Simulation summary

Calculations on the reaction Ru(dmpd)2 → C14H21Ru* + H* (by C-H scission; Ru(dmpd)2 = bis(2,4-dimethylpentadienyl)ruthenium) on bare Ru(0001) (1.01 nm² cell) with r2SCAN+rVV10 (remark: crowded by its periodic images) yield a dTS(C–H) of the bond cleaved in the reaction of 1.42 Å, a lower bound for the imaginary normal-mode frequency of the first-order saddle point of 686 cm^-1 and a ΔZPE‡ relative to the separated reactants of -0.39 eV. With r2SCAN+rVV10, we obtain for the reaction Mo(PhEt)2 → C16H19Mo* + H* (by C-H scission; Mo(PhEt)2 = bis(ethylbenzene)molybdenum) on pristine Mo(110) (surface cell area 1.12 nm²) (remark: crowded by its periodic images) a dTS(C–H) of the bond cleaved in the reaction of 1.47 Å, a lower bound for the imaginary normal-mode frequency of the first-order saddle point of 814 cm^-1 and a ΔZPE‡ relative to the separated reactants of -0.38 eV. With r2SCAN+rVV10, we obtain for the reaction SiMe2(nOct)(NMe2) → C12H28NSi* + H* (by C-H scission; SiMe2(nOct)(NMe2) = (dimethylamino)dimethyl(octyl)silane) on pristine W(110) (surface cell area 1.48 nm²) (remark: crowded by its periodic images) a dTS(C–H) of the bond cleaved in the reaction of 1.40 Å, a lower bound for the imaginary normal-mode frequency of the first-order saddle point of 965 cm^-1 and a ΔZPE‡ relative to the separated reactants of -0.21 eV. With r2SCAN+rVV10, we obtain for the reaction BuPO3H2 → C4H10O3P* + H* (by C-H scission; BuPO3H2 = butylphosphonic acid) on bare Cu(111) (1.48 nm² cell) a dTS(C–H) of the bond cleaved in the reaction of 1.69 Å and a lower bound for the imaginary normal-mode frequency of the first-order saddle point of 973 cm^-1.